First-principles data

Within HSE, the Pb4 Se1 Sn1 Te4 (11-20) surface (R-3m) (4.5 Å thick film) is found to have an ionization potential of 4.99 eV.